Calculated properties

- MgZn$_7$Se$_8$ (magnesium zinc selenide) (space group F$\bar{4}$3m), As$_\text{i}$, alloy with ordered site occupancies: r²SCAN with HSE06 band edges (remark: a lower state may be missing; the host's gap may be too narrow) (+1/0) charge transition level above the VBM 1.42 eV, (+1/0) charge transition level below the CBM 1.08 eV, (0/-1) charge transition level above the VBM 1.74 eV, (0/-1) charge transition level below the CBM 0.75 eV
- gaseous Nb(SiMe3)F4⁺, doublet, rearranged, cation of: tetrafluoro(trimethylsilyl)niobium: ωB97X-D3(BJ) net Hirshfeld charge on the Nb atom 1.18 e, algebraically smallest Hirshfeld charge of an individual fluorine atom -0.22 e, most positive stockholder (Hirshfeld) charge of any F atom -0.12 e, net Hirshfeld spin population at the Nb site 0.85, lowest Hirshfeld spin population on a single F atom 0.01, maximum Hirshfeld net spin (α − β) at any one fluorine centre 0.08